Computed values

clean Al(111), ordered monolayer of the carboxylic acid C3H6O2 (R-COOH → RCOO* + ½ H2, R = ethyl), 4.15 molecules per nm², 2 per cell; BEEF-vdW on rev-vdW-DF2 geometries (remark: not checked against measurements; a thicker slab binds a little more weakly); reaction energy per molecule relative to the uncoated surface and gas-phase molecules (negative = favorable) -1.77 eV